Computed values

Formula; Space group; System; Theory; Remark; Result
4H-CSi; -; antisite carbon on the silicon sublattice adjacent to a boron substitutional on silicon, 4H polytype, charge +1, on the Si site with 4 C at 1.88 to 1.89 Å, atom: C with 4 C at 1.50 to 1.86 Å, part of the defect; r2SCAN; -; Bader charge of C (ground state) 0.05 e
second intermediate in the aqueous cleavage of the Si-O bond of Si(OSi(OH)3)2F-OSi(OH)3 (a cluster model of SiO2) by OH⁻; -; "3 further explicit waters, etchant at 1 mol/L, associative path; at this point: adduct"; B3LYP-D4/C-PCM; -; Si-O distance (bond to the leaving group) 1.724 Å
CHOH adsorbed on the Ir(211) surface with 1.6 preadsorbed Cp ligands per nm²; -; slab area 1.82 × 10⁻¹⁴ cm² per cell; RPBE//rev-vdW-DF2; "the same calculation in rev-vdW-DF2 missed its lab check on clean surfaces; the clean surface's cell may differ in width"; change in adsorption energy from the clean surface (positive if weaker) 0.03 eV
amorphous oxide with a metal composition of In:Ga:Zn = 1:3:2; -; "O atom (bonded to 3 Ga; 3.49 Å from the defect) at interstitial H (charge +1; as a hydroxyl; nearest metals Ga at 2.3 Å, Zn at 2.4 Å, Zn at 2.4 Å, Ga at 2.7 Å and Zn at 2.7 Å)"; r2SCAN; "not checked against measurements; a learned potential made the glass; without the cell's charged background, about 0.2 eV higher per unit of positive charge; with the core hole its sign may differ"; "initial-state O 1s binding-energy shift (relative to its element's mean in the defect-free film) 0.27 eV; initial-state O 1s binding-energy shift (relative to the same atom without the defect) 0.04 eV"
reaction Ru(dmpd)2(g) + H2(g) → Ru(s) + 2 Hdmpd(g); -; Hdmpd: 2,4-dimethyl-1,3-pentadiene, dmpd: 2,4-dimethylpentadienyl; ωB97M-V with measured sublimation enthalpies; this method missed its lab check; reaction enthalpy at 298 K -1.52 eV
Au_i in amorphous La2O3; -; charge state +1, averaged over cells; r2SCAN; a learned potential made the glass; "Bader charge of Au (at the transition state of migration) 0.25 e; net spin moment (at the transition state of migration) 0.0 μB; distance from Au to its nearest atom (at the transition state of migration) 2.04 Å; strain energy of the glass (at the transition state of migration) 1.29 eV"
the gas-phase protolysis Ni(CH2CHCH2)2 + HBr → Ni(CH2CHCH2)Br + CH3CHCH2; -; -; transition-state theory with Eckart tunneling on CCSD(T)//ωB97X-D3(BJ); "the same calculation in ωB97M-V missed its lab check on rates; a large T1 diagnostic; its basis overbinds saddles with such heavy atoms, so the barrier is probably too low"; "log10 of the rate constant in cm³ molecule⁻¹ s⁻¹ (100 °C, high-pressure limit) -15.2; log10 of the rate constant in cm³ molecule⁻¹ s⁻¹ (200 °C, high-pressure limit) -14.8; log10 of the rate constant in cm³ molecule⁻¹ s⁻¹ (300 °C, high-pressure limit) -14.4; log10 of the rate constant in cm³ molecule⁻¹ s⁻¹ (400 °C, high-pressure limit) -14.2"
amorphous oxide with a metal composition of In:Ga:Zn = 1:4:1; -; "O atom (bonded to 2 In and 1 Zn; 3.38 Å from the defect) at interstitial H (charge -1; as H on metal; nearest metals Ga at 1.7 Å, Zn at 1.9 Å, Zn at 2.6 Å, Ga at 3.1 Å and Ga at 3.3 Å)"; r2SCAN; "not checked against measurements; a learned potential made the glass; usually not the lowest form at this charge; without the cell's charged background, about 0.2 eV higher per unit of positive charge; with the core hole its sign may differ"; "initial-state O 1s binding-energy shift (relative to its element's mean in the defect-free film) -0.47 eV; initial-state O 1s binding-energy shift (relative to the same atom without the defect) -0.07 eV"
β-Ga2O3; C2/m; Fe on Ga's site next to interstitial H, in its lowest form at each charge; DD-r²SCAN; "the pair may not be bound; not checked against measurements"; "transition level above valence band (+2/+1) 0.61 eV; pressure coefficient of the transition level's height above the valence band (+2/+1) 12 meV/GPa; pressure coefficient of the transition level's depth below the conduction band (+2/+1) 32 meV/GPa"
amorphous oxide with a metal composition of In:Ga:Zn = 3:1:2; -; "O atom (bonded to 2 In and 1 Zn; to 3 In and 1 Zn without the defect; 3.29 Å from the defect) at an O vacancy (charge 0; the missing O was bonded to 4 In; nearest metals In at 2.0 Å, In at 2.1 Å, In at 2.2 Å, In at 2.6 Å and Ga at 3.5 Å)"; r2SCAN; "not checked against measurements; a learned potential made the glass; includes a lasting rearrangement of the glass; with the core hole its sign may differ"; "initial-state O 1s binding-energy shift (relative to its element's mean in the defect-free film) -0.41 eV; initial-state O 1s binding-energy shift (relative to the same atom without the defect) -0.03 eV"
C-type O3Y2; -; zinc substitutional on yttrium, 6-fold O-coordinated Y site, mean distance 2.28 Å, total magnetic moment 2 μB for q = +1 and 1 μB for q = 0; HISS; "the same atoms are lower as another defect; the host also self-traps holes; such barriers missed their lab check, and real ones can be far lower"; Marcus capture barrier (hole capture at charge 0) 0.00 eV
SnSiSSe in SnS-type monolayer form, Si and S up, Sn and Se down; -; polar distortion along zigzag, clamped to the polar-phase lattice constants; PBEsol; "not checked against measurements; the gap closes away from the polar form, so it's sensitive to the k-mesh"; energy relative to the polar form 542.73 meV per 4-atom cell
m-O2Zr; -; silicon substitutional on zirconium adjacent to a calcium substitutional on zirconium, charge -1, spin 1/2, about C1 symmetry, nucleus: O with 3 Zr at 2.03 to 2.14 Å, 2.73 Å from the atom with the most spin; HSE06; this charge is never the stable one; net p spin on the atom (in its PAW sphere) 0.023 electrons
AlRu; Pm-3m; vacancies created by randomly removing Al atoms, defect concentration 6% on the Al sublattice, 2.8 per 100 sites overall, FM starting configuration; PBEsol; relaxed without spin; density of states at the Fermi level 0.84 states/(eV atom)
Al0.25Ga0.75N capped with Si3N4 on its polar surfaces; -; "added Se atom (bonded to 2 Si at 2.29 Å and 1 Al at 2.38 Å; 1.4 Å into the amorphous Si3N4 from the interface at the metal face (0001) of Al0.25Ga0.75N) at an N dangling bond (backed by two Si and one Al) with Se in place of the N (charge +1; spin moment 1 μB; 1.4 Å into the amorphous Si3N4 from the interface at the metal face (0001) of Al0.25Ga0.75N) in a stack"; HSE06 ΔSCF; "atoms' shifts narrowly missed their lab check; one small model of the interface; the mean of any spin-split line; its carriers may lie in a trap of the stack's own"; difference of the Se 3d binding energy from that of gaseous H2Se (the solid's counted from the valence band maximum of Al0.25Ga0.75N, and the gas's from the vacuum level) -9.60 eV
hydrolytic cleavage of the Si-C linkage of Si(OH)3-C2H5 by H3O⁺(aq) (cluster model, low-k film as deposited or plasma-treated); -; extra explicit H2O: 3, etchant: 1 mol/L, mechanism: dissociative; DLPNO-CCSD(T)/CBS//B3LYP-D4 plus ωB97M-V/SMD solvation; "this method missed its lab check; probably too high, as the hydronium must stay beside the bond"; "Gibbs energy of the reactant complex relative to the separated reactants (25 °C) 31.0 kJ/mol; Gibbs energy of the first transition state relative to the separated reactants (Si-C breaks and H transfer, 25 °C) 179.3 kJ/mol; Gibbs energy of the intermediate relative to the separated reactants (with the bond broken and nothing in its place, 25 °C) 134.2 kJ/mol; Gibbs energy of the product complex relative to the separated reactants (25 °C) -58.7 kJ/mol"
amorphous InGaZnO4 slab, bare before 0.9 HBr per nm² were added; -; recoil ejection of Br from the surface, topmost Br, bonded to 2 Zn atoms of the slab, initial velocity along the outward normal, 1.16 nm² supercell, T = 0 K; r²SCAN molecular dynamics; "not checked against measurements; the fragment may still share charge with the slab where its flight was stopped; not converged with the k-mesh; a learned potential made the glass"; "threshold recoil energy 4.33 eV; ratio of the threshold recoil energy to the frozen-atom removal energy 1.00"
O-deficient site (V_O) with added N close to the a-Al2O3/a-InGaZnO4 interface; -; 2.4 Å into the a-InGaZnO4 from interface 1; r2SCAN; "one site in one model; shallow levels aren't counted; includes a wider rearrangement of the stack; a more oxidized form may be more stable"; stable charge with the Fermi level at the VBM of amorphous InGaZnO4 5 e
the sublimation 1/2 Yb2(C5H5)4(NH2)2(s) → YbC10H12N(g); -; molecular crystal, space group I222; rev-vdW-DF2; "this method missed its lab check on differences between like compounds; probably too high, as the crystal has no thermal expansion or disorder"; sublimation entropy at 298 K and 1 bar 223 J/(mol K)
the first intermediate in the aqueous cleavage of the Si-Ge bond of Si(GeH3)(OH)2-GeH3 (a cluster model of SiGe) by F⁻; -; "no further explicit waters, etchant at 1 mol/L, associative path; at this point: adduct"; ωB97M-V/SMD//B3LYP-D4; -; "Si-Ge Wiberg bond order (bond to the leaving group) 0.82; intrinsic atomic orbital charge on the central Si 1.35 e; intrinsic atomic orbital charge on the leaving Ge 0.08 e; Si-F Wiberg bond order (new bond) 0.43"
α-cristobalite SiO2(101) with 4.9 single Si-OH groups per nm²; -; "reaction O-Fe(C5H5)* + H2O + H2O → O-Fe(OH)* + CpH + H2O (co-reactant's ligand exchange; following O-H* + FeCp2 → O-Fe(C5H5)* + CpH; the grafted Fe is bonded to one O and one OH of the surface), slab model with a 1.63 nm² lateral cell"; HSE06-D3(BJ)//r²SCAN+rVV10; r2SCAN+rVV10 missed its lab check on barriers; "activation barrier (from the adsorbed state) 1.27 eV; transition-state energy (relative to the separated reactants) -0.22 eV; reverse barrier (from the adsorbed products) 1.19 eV; overall barrier (largest rise from any state to a later one, desorption included) 1.71 eV"
dissociation of adsorbed CH3CH2CH2CH into adsorbed CH3CH2CH2C and H on Mo/Si-terminated tetragonal MoSi2(110); -; -; optB88-vdW//rev-vdW-DF2; not checked against measurements; reaction energy (each species adsorbed separately) -0.48 eV
C-substituted cubic BN (F-43m) ([C] = 1.3×10²¹ cm⁻³, 1.56% of B sites); -; periodically repeated neutral impurity with 3m point symmetry, at the pure host's r2SCAN lattice constants, SOC not included; r2SCAN; "not checked against measurements; one dopant per cell can't show mixed charge states"; number of free carriers per dopant in the host's bands 0.00
Rh_i in amorphous Zn2SiO4; -; net charge -1, Fermi energy at midgap, cell average over ground-state sites; r²SCAN+rVV10 on r²SCAN geometries; "not checked against measurements; a learned potential made the glass; the glass settled further in some cells"; "solution energy (against bulk Rh) 3.45 eV; solution energy (against a free Rh atom) -2.33 eV"